{"formula": "rhombohedral ZrSnN2", "sg": "R-3m", "xc": "DFT-r2SCAN", "formation energy [eV per atom]": -0.66}
{"formula": "triclinic ordered In0.5Ga0.5S", "sg": "P-1", "xc": "r2SCAN+rVV10", "lowest optical vibration at Γ [cm⁻¹]": 58, "highest vibration at Γ, with the longitudinal shift [cm⁻¹]": 343}
{"formula": "MgZnO2", "sg": "Pna21", "xc": "DFT-r2SCAN", "hole mass in the heaviest direction [mₑ]": 4.54, "holes' distance to the next band at their edge [eV]": 0.02, "electrons' least distance to the next band, among the states near their edge [eV]": 3.88, "holes' least distance to the next band, among the states near their edge [eV]": 0.00}
{"formula": "BiPS4", "sg": "P-1", "xc": "r2SCAN+D4", "static dielectric constant": 21.6}